Computed values

r2SCAN+rVV10 predicts that a (0001) slab of trigonal Li₅TeI₃ [P-3m1] (terminated at a different atomic plane) has a surface formation energy of 0.1 J/m^2.